DFT-PBEsol run on scheelite strontium tungstate, at 2 GPa finished: volume = 14.1 Å³/atom
DFT-PBE run on TmErCo12P7 (space group P-6) finished: volume = 11.9 Å³/atom
DFT (LDA) run on In₂Ga₃As₅ (space group No. 44), -1.6% biaxial strain in the (001) plane finished: volume = 23.9 Å³/atom
PBE+D3(BJ) run on MoReSn₂S₈ (space group No. 156), -1.2% uniaxial strain along [11-20] finished: volume = 19.5 Å³/atom
DFT-PBE run on VMoNiGa2 (space group Cmce) finished: volume = 14.5 Å³/atom
LAK run on Au₄In₇Sb (space group No. 38), at 4 GPa finished: volume = 24.3 Å³/atom
DFT-PBEsol run on SnSi₃C₂Ge₂ (space group No. 38), at 1.5 GPa finished: volume = 16.1 Å³/atom
r²SCAN+D3(BJ) run on W₄S₃Se₅ (space group No. 8), Cm order with 55% unlike pairs finished: volume = 19.6 Å³/atom
SevenNet-l3i5 (machine-learned potential) run on In₃AlSb₄ (space group No. 6) finished: volume = 34.8 Å³/atom
SevenNet-0 (machine-learned potential) run on MnFeCo₃Ni₃ (space group No. 166), -0.8% biaxial strain in the (0001) plane finished: volume = 11.0 Å³/atom
PET-OMat-S (machine-learned potential) run on Rb2SnF6 (space group P-3m1) finished: volume = 18.3 Å³/atom
Stillinger-Weber (force field) run on Cd2SeTe (space group P3m1) finished: volume = 30.7 Å³/atom
DFT-PBEsol run on MnFe₇B₄ (space group No. 35), +2.4% biaxial strain in the (001) plane finished: volume = 8.9 Å³/atom
DFT-PBEsol run on CsSnI₂Br perovskite (space group No. 123), -1% uniaxial strain along [100] finished: volume = 43.6 Å³/atom
TPSS run on MoAg (space group No. 65), +1.6% biaxial strain in the (001) plane finished: volume = 16.3 Å³/atom
CHGNet 0.3.0 (machine-learned potential) run on In3GaN4 (space group Pm) finished: volume = 14.9 Å³/atom